DFT results

Compound	Symmetry	Theory	Result	experiment
Y2OsI2	R-3m, No. 166	r2SCAN+rVV10	D_calc 6.67 g cm⁻³; energy above the convex hull of competing phases 294 meV atom⁻¹; cohesive energy of the solid 4.77 eV/atom; density of states at the Fermi level 0.23 per eV per atom	-
RuSi	Pnma	DFT-r2SCAN	D_calc 7.99 g cm⁻³; energy above the convex hull of competing phases 83 meV atom⁻¹; cohesive energy of the solid 6.06 eV/atom; density of states at the Fermi level 0.64 per eV per atom	RuSi (FeSi type, P213): density 8.25 g/cm³
La7BiNi8O16(O2)8	P1, No. 1	r2SCAN+U	D_calc 5.83 g cm⁻³; energy above the convex hull of competing phases 182 meV atom⁻¹	-
BPS3	R-3, No. 148	r2SCAN+rVV10	D_calc 2.40 g cm⁻³; energy above the convex hull of competing phases -25 meV atom⁻¹; cohesive energy of the solid 4.20 eV/atom	-
KCu7W8O32	C2, No. 5	r2SCAN+U	D_calc 7.59 g cm⁻³; energy above the convex hull of competing phases 57 meV atom⁻¹	-
AgTiTe2	P-3m1, No. 164	DFT-r2SCAN	D_calc 6.86 g cm⁻³; cohesive energy of the solid 3.53 eV/atom; density of states at the Fermi level 0.382 per eV per atom	-
La4Zn3O9	Pnma	r2SCAN+U	D_calc 6.68 g cm⁻³; energy above the convex hull of competing phases 55 meV atom⁻¹	-
CuZn10GaS12	P31m, No. 157	r2SCANh	D_calc 4.15 g cm⁻³	-
HfTiPbN	P-6m2, No. 187	DFT-r2SCAN	D_calc 11.39 g cm⁻³; energy above the convex hull of competing phases 101 meV atom⁻¹; cohesive energy of the solid 5.64 eV/atom; density of states at the Fermi level 0.58 per eV per atom	-
LaThB4C2	R-3m	DFT-r2SCAN	D_calc 7.19 g cm⁻³; energy above the convex hull of competing phases 11 meV atom⁻¹; density of states at the Fermi level 0.20 per eV per atom	-
La4Os	I41/amd, No. 141	DFT (LDA)	D_calc 7.83 g cm⁻³; energy above the convex hull of competing phases 16 meV atom⁻¹; density of states at the Fermi level 1.22 per eV per atom	-
Ca9(HTe)(OH)17	Cm	r2SCAN+rVV10	D_calc 2.44 g cm⁻³; cohesive energy of the solid 4.45 eV/atom	-